Computed values

GaGe2Sb (I-42d), (114) surface | r²SCAN+rVV10 | surface energy: 0.86 J/m²
LaB2C2 (#127), (102) surface | DFT (PBEsol) | surface energy: 1.80 J/m²
PbCl2-type barium chloride, (100) surface | r²SCAN+rVV10 | surface energy: 0.43 J/m²
ordered Mg0.5Hg0.25Cd0.25S (#121), (101) surface | r²SCAN+rVV10 | surface energy: 0.79 J/m²